DFT results

Within PBEsol, Ba4SSe3 [R-3m] is found to have a C13 of 31.10 GPa, a C33 of 63.07 GPa, a C44 of 32.47 GPa, a Voigt-Reuss-Hill Poisson ratio ν_VRH of 0.263, a longitudinal sound velocity vl (polycrystalline) of 3.837 km s⁻¹ and a transverse wave speed cT in a polycrystalline solid of 2.175 km s⁻¹.
Ru5Mn3 [I4/mmm] was studied in r2SCAN (remark: not the ground state; doubtful), where its C13 equals 174.7 GPa, its C33 equals 214.5 GPa, its C44 equals 134.8 GPa, its largest atomic spin magnetic moment equals 3.592 μB, its Voigt-Reuss-Hill Poisson ratio ν_VRH equals 0.317 and its longitudinal sound velocity vl (polycrystalline) equals 5.423 km s⁻¹.